| formula | case | functional | remark | result |
|---|---|---|---|---|
| pristine ruthenium (0001) substrate | surface Ru atom (bonded to H and 9 Ru, and to C of the adsorbate; 0.1 Å above the adsorbate-free surface's top heavy atom; one of 3 alike) beside reacted Mo(C6H6)2 (split into C12H10Mo (on Ru) and 2 × H (on Ru)), θ = 0.99 nm⁻² | PBEsol ΔSCF on r2SCAN+rVV10 geometries | its lab check passed, but had no case like this; other products may be lower | Ru 3d5/2 binding energy (referenced to the Fermi level, calibrated to one measured line) 279.82 eV; Ru 3d5/2 binding energy shift relative to the substrate peak -0.17 eV |
| clean (110) surface of RuAl | surface Ru atom (bonded to 6 Al and 4 Ru, and to 2 C of the adsorbate; 0.2 Å above the adsorbate-free surface's top heavy atom) beside intact adsorbed thiophene, θ = 1.00 nm⁻² | RPBE ΔSCF on r2SCAN+rVV10 geometries | its lab check passed, but had no case like this; its calibration, in a metal, may not carry over; at best metastable, as a reacted form is lower | Ru 3d5/2 binding energy (referenced to the Fermi level, calibrated to one measured line) 278.99 eV |